Simulation summary

DFT-PBEsol predicts that CrCuTe₂ [R3̄m, rhombohedral] (at p = 2 GPa) has a magnetic moment per atom of 0.75 μB/atom.
vdW-DF2 predicts that Hf2TiIrO8 [C2/m] (-3% biaxial strain in the (001) plane) has a magnetic moment per atom of 0.08 μB/atom.
DFT-r2SCAN gives rhombohedral samarium oxyfluoride a magnetic moment per atom of 1.67 μB/atom.
vdW-DF predicts that Ga₅NiTaTi [P4/mmm, tetragonal] (keeping the TiTaNiAl₅ lattice) has a magnetic moment per atom of 0.08 μB/atom.
DFT-PBEsol predicts that FeMg₂O₄ [Cmmm, orthorhombic] (FM configuration) has a magnetic moment per atom of 0.29 μB/atom.
revTPSS predicts that manganese selenate (MnSeO₄) [Cmcm, orthorhombic] ((001) plane strained biaxially by -2.25%, remaining dimensions unchanged) has a magnetic moment per atom of 0.83 μB/atom.
DFT-PBEsol predicts that Co4Ag3 [R-3m] (on the lattice of Co4Cu3) has a magnetic moment per atom of 0.85 μB/atom.
PBEsol+SOC predicts that CuAgIrCo [Pmm2, orthorhombic] has a magnetic moment per atom of 0.49 μB/atom.
PBEsol+U gives NaCrHfTe4 [Cm] (spins ferromagnetic) a magnetic moment per atom of 0.43 μB/atom.
HISS gives Mn₂Li₁₄O₉ [P3̄, trigonal] ((0001)-plane biaxial strain: +3%) a magnetic moment per atom of 0.40 μB/atom.
TM gives AlCo₃Ti₂ [P4/mmm, tetragonal] ((001) plane strained biaxially by -2.25%, remaining dimensions unchanged) a magnetic moment per atom of 0.34 μB/atom.
MVS gives RuCoCuAl [P4mm] (+4.5% shear strain between [001] and [110]) a magnetic moment per atom of 0.55 μB/atom.
DFT-r2SCAN predicts that AgCo₈Nb₃ [P3m1, trigonal] (at p = 12 GPa) has a magnetic moment per atom of 0.73 μB/atom.
DFT-HSE06 gives MoV₂S₄Se₂ [P3m1, trigonal] a magnetic moment per atom of 0.23 μB/atom.
GAM predicts that CrRhNi6 [Fmmm] has a magnetic moment per atom of 0.71 μB/atom.
DFT (LDA) predicts that Ru₂PuSi₂ [Fmmm, orthorhombic] ((001)-plane biaxial strain: +3.6%) (remark: not the ground state) has a magnetic moment per atom of 0.00 μB/atom.
TPSS gives Cu2MnSiSSe3 [Cm] (on the lattice of Cu2CdSiSSe3) a magnetic moment per atom of 0.62 μB/atom.
rVV10 gives Cr₂Br₇Cl [Cm, monoclinic] a magnetic moment per atom of 0.40 μB/atom.
OFR2 gives Hf2Nb3CrN6 [P3m1] a magnetic moment per atom of 0.16 μB/atom.
DFT-r2SCAN gives Al₂Pt₃Cu₃Ni₂ [Pm, monoclinic] (keeping the Ni₂Cu₃Ag₃Al₂ lattice) a magnetic moment per atom of 0.19 μB/atom.
DFT-PBEsol gives Co₂Ni₃Ru [P3m1, trigonal] a magnetic moment per atom of 0.71 μB/atom.
DFT-HSE06 gives NbCrO₃ [R3̄c, rhombohedral] a magnetic moment per atom of 1.00 μB/atom.
DFT-HSE06 gives Pb₅CoGd [P4/mmm, tetragonal] a magnetic moment per atom of 1.24 μB/atom.
DFT-r2SCAN predicts that LiY2RuO6 [C2/m] has a magnetic moment per atom of 0.30 μB/atom.
DFT-PBEsol gives Ti2RuRhCo2Al2 [P-4m2] a magnetic moment per atom of 0.02 μB/atom.
GAM gives LaCo2P [Cmmm] (spins ferromagnetic) a magnetic moment per atom of 0.35 μB/atom.
DFT-HSE06 predicts that Ni₃Pt₄Pd₂Fe₃ [P2/m, monoclinic] has a magnetic moment per atom of 1.32 μB/atom.
DFT-PBEsol predicts that MnAg₂SeO₆ [R3, rhombohedral] has a magnetic moment per atom of 0.30 μB/atom.
HISS gives Ni₃Au₃Co [Imm2, orthorhombic] a magnetic moment per atom of 0.69 μB/atom.
DFT-PBEsol gives Al₂PtNiCo₃Ti₃ [Cm, monoclinic] ([010] axis strained uniaxially by -2.4%) a magnetic moment per atom of 0.09 μB/atom.
DFT-r2SCAN gives MnIn2Al6 [P-62c] a magnetic moment per atom of 0.39 μB/atom.
DFT-PBEsol predicts that dimanganese nitride (Mn₂N) [Pnnm, orthorhombic] ((001) plane strained biaxially by +2%, remaining dimensions unchanged) has a magnetic moment per atom of 1.28 μB/atom.